First-principles data

[DFT-HSE06] NbGa (P2_1/m, no. 11): average DOS within approximately ±0.4 eV of the Fermi level = 0.220 states/eV per atom
[DFT-PBEsol] Si4As7N (R3): average DOS within approximately ±0.4 eV of the Fermi level = 0.206 states/eV per atom, excess enthalpy over a mechanical mixture of Pa-3 SiN2 and Pa-3 SiAs2 = 155.2 meV atom⁻¹
[DFT (LDA)] RuW3O8 (Immm): average DOS within approximately ±0.4 eV of the Fermi level = 0.404 states/eV per atom
[MS-PBEl] HfMoTiN3 (P-3m1, no. 164): average DOS within approximately ±0.4 eV of the Fermi level = 0.470 states/eV per atom
[GAM] Ba3SrGa4Si4 (P-6m2): average DOS within approximately ±0.4 eV of the Fermi level = 0.492 states/eV per atom, excess enthalpy over a mechanical mixture of P-6m2 SrGaSi and P-6m2 BaGaSi = 6.346 meV atom⁻¹
[OFR2] In6SbPTe4 (C2/m, no. 12): average DOS within approximately ±0.4 eV of the Fermi level = 0.302 states/eV per atom
[rVV10] Rh6Cu3SnSi2 (Immm, no. 71): average DOS within approximately ±0.4 eV of the Fermi level = 0.478 states/eV per atom
[rVV10] TiTeS (Cm, no. 8): average DOS within approximately ±0.4 eV of the Fermi level = 0.696 states/eV per atom, maximum zone-centre vibrational frequency of the computational cell = 351.7 cm^-1
[DFT-PBEsol] V6Mo3MnCr2 (Cmmm): average DOS within approximately ±0.4 eV of the Fermi level = 0.763 states/eV per atom
[HSE12s] SrAg2GeSi (Fmm2, no. 42): average DOS within approximately ±0.4 eV of the Fermi level = 0.270 states/eV per atom
[DFT (LDA)] CdIr3 (Imm2): average DOS within approximately ±0.4 eV of the Fermi level = 0.750 states/eV per atom
[r2SCAN+SOC] TaSi2C3 (P6_3mc, no. 186): average DOS within approximately ±0.4 eV of the Fermi level = 0.257 states/eV per atom